DFT results

PBEsol+DMFT run on NbPd6Zn in P4/mmm finished: maximum dynamically screened moment of a d shell in the paramagnetic state = 0.066 μB, maximum equal-time d-shell moment = 1.733 μB, quasi-particle mass in units of the bare band mass = 1.072
PBEsol+DMFT run on MoPt in Pmma, #51, sheared by +2.4% between the [010] and [001] axes finished: maximum dynamically screened moment of a d shell in the paramagnetic state = 0.095 μB, maximum equal-time d-shell moment = 1.757 μB, quasi-particle mass in units of the bare band mass = 1.085
PBEsol+DMFT run on HfNbCSn in P63mc finished: maximum dynamically screened moment of a d shell in the paramagnetic state = 0.115 μB, maximum equal-time d-shell moment = 1.709 μB, quasi-particle mass in units of the bare band mass = 1.074
PBEsol+DMFT run on SrCaNi2Si2 in P4mm, #99 finished: maximum dynamically screened moment of a d shell in the paramagnetic state = 0.069 μB, maximum equal-time d-shell moment = 0.964 μB, quasi-particle mass in units of the bare band mass = 1.127
PBEsol+DMFT run on TiGe3C4 in P3m1, #156 finished: maximum dynamically screened moment of a d shell in the paramagnetic state = 0.000 μB, maximum equal-time d-shell moment = 1.454 μB
PBEsol+DMFT run on Nb2W2CN3 in P3m1, #156 finished: maximum dynamically screened moment of a d shell in the paramagnetic state = 0.082 μB, maximum equal-time d-shell moment = 1.650 μB, quasi-particle mass in units of the bare band mass = 1.065
PBEsol+DMFT run on InFeF6 in P-1, #2, uniaxial strain ε = -1.5% along [11-20] finished: maximum dynamically screened moment of a d shell in the paramagnetic state = 4.805 μB, maximum equal-time d-shell moment = 4.823 μB
PBEsol+DMFT run on MnZn2CoSe4 in P-42m finished: maximum dynamically screened moment of a d shell in the paramagnetic state = 4.688 μB, maximum equal-time d-shell moment = 4.720 μB